Computed values

Pt(001) on Pt2Si(112) (ThH2 structure); r2SCAN+rVV10; separation work: 3.84 J/m^2; Wad (capped at 2γ_metal): 3.84 J/m^2; contact angle θ: 58 deg; interfacial separation: 1.94 Å